| Crystal | Space group | System | Theory | Remark | Result |
|---|---|---|---|---|---|
| Nb$_{3}$WVC$_{5}$ | R3m | neutral Nb vacancy (site 2 of 3), 40-atom simulation cell | DFT (r2SCAN) | - | average displacement of first-nearest-neighbor atoms away from the defect site 0.040 angstrom; largest displacement of a host atom 0.177 angstrom |
| Ti$_{2}$MnTe$_{6}$ | - | nanosheet | HISS | doubtful: this k-mesh is coarse for a metal | E$_{vac}$ − E$_{F}$ 4.87 eV |
| MgLa$_{2}$Pd$_{2}$ | P4/mbm | neutral Mg vacancy, 30-atom simulation cell | DFT-PBEsol | - | average DOS within approximately ±0.4 eV of the Fermi level 0.703 states/eV per atom |
| sodium tungstate | R-3 | - | GW (G₀W₀@r²SCAN) | doubtful: the k-mesh, or the interpolation on it, may be too coarse | theoretical VBM–CBM gap 6.96 eV |
| MgIrGe (100) surface | P4/nmm | 6.1 Å thick layer | HSE12 | - | average DOS within approximately ±0.2 eV of the Fermi level 0.375 states/eV per atom |
| Ca$_{3}$RhZn$_{3}$ | P-1 | La-on-Ca substitution (8-fold site), substituted fraction x = 1/12 | DFT-PBEsol | - | average DOS within approximately ±0.4 eV of the Fermi level 0.616 states/eV per atom |
| SrInGeH | P3m1 | neutral Sr vacancy, 36-atom host supercell, chemical potentials taken from the elemental phases | DFT (r2SCAN) | doubtful | formation energy E$_{f}$ 4.00 eV |
| ordered In$_{0.125}$Ga$_{0.5}$Al$_{0.375}$N | Pm | O-on-N substitution (site 3 of 8), substituted fraction x = 1/16 | hybrid DFT (HSE06) | - | theoretical largest energy gap near the Fermi level 2.538 eV; theoretical highest occupied to lowest unoccupied eigenvalue gap 0.000 eV |
| Sc$_{2}$PtSn | P2$_{1}$/m | - | PET-MAD-S 1.6 (machine-learned potential) | - | bulk modulus 90 GPa |
| K$_{2}$PdO$_{2}$ | Cmc2$_{1}$ | neutral Pd vacancy, 30-atom simulation cell | DFT-PBEsol | - | M$_{tot}$ per cell 2 μ_B; max. atomic spin moment m$_{s}$ 0.321 μ_B |
| NaAgGa2Se4 | I-4 | - | DFT (r2SCAN) | - | CBM effective mass 0.16 mₑ |
| ordered ZrPdCuGa$_{0.5}$In$_{0.5}$ | P-4m2 | - | BEEF-vdW | - | average DOS within approximately ±0.4 eV of the Fermi level 0.440 states/eV per atom |
| Mg$_{2}$Ni$_{3}$As | R-3m | Cu-on-Ni substitution, substituted fraction x = 1/12 | AM05 | doubtful: it includes the strain energy of another functional's geometry | substitutional energy 0.52 eV |
| Ca$_{2}$CrTaO$_{6}$ | C2/m | neutral Ca vacancy, 40-atom host supercell, chemical potentials taken from the elemental phases | DFT-PBEsol | not the ground state | formation energy E$_{f}$ 5.46 eV |
| TaWSSe$_{3}$ | P-6m2 | vanadium-on-Ta substitution, substituted fraction x = 1/6 | rVV10 | - | average DOS within approximately ±0.4 eV of the Fermi level 0.371 states/eV per atom; spin polarization ratio near the Fermi energy -4.79 %; M$_{tot}$ per cell 1.657 μ_B; max. atomic spin moment m$_{s}$ 1.216 μ_B |
| Ca$_{4}$Mg | P-42$_{1}$c | - | MEAM (force field) | without LO-TO splitting | highest Γ-point phonon frequency 221 cm^-1 |
| In6NP2As3 | P1 | Se substituting for As (site 1 of 3), 1 in 12 | hybrid DFT (HSE06) | doubtful | substitutional energy -0.83 eV |
| Li$_{6}$Zn$_{5}$Sn | Immm | - | DFT-PBEsol | - | average volume per atom 14.9 A^3/atom |
| ScBi$_{2}$AlO$_{6}$ (010) surface | P2$_{1}$/c | 11.2 Å thick layer | hybrid DFT (HSE06) | - | theoretical direct band gap 3.614 eV |
| Hf2Ni12Si7 | P-3 | - | r²SCAN+SOC | - | average DOS within approximately ±0.4 eV of the Fermi level 0.473 states/eV per atom |
| MoPt$_{3}$Pd$_{3}$ (0001) surface | P6$_{3}$/m | 9.0 Å thick layer | vdW-DF3-opt2 | - | surface formation energy 2.04 J/m^2 |
| Ti2Cr2CN3 | R-3m | - | hybrid DFT (HSE06) | - | average DOS within approximately ±0.4 eV of the Fermi level 0.294 states/eV per atom; spin polarization ratio near the Fermi energy 30.29 %; max. atomic spin moment m$_{s}$ 2.570 μ_B |
| TaMoO4 | I41md | (110) surface, 7.3 Å film | DFT (r2SCAN) | - | E$_{vac}$ − E$_{F}$ 5.07 eV |
| TiHf$_{2}$NbO$_{8}$ | Cmmm | neutral O vacancy (next to 2 Hf and 1 Ti), 24-atom host supercell, chemical potentials taken from the elemental phases | DFT-PBEsol | - | formation energy E$_{f}$ 6.68 eV |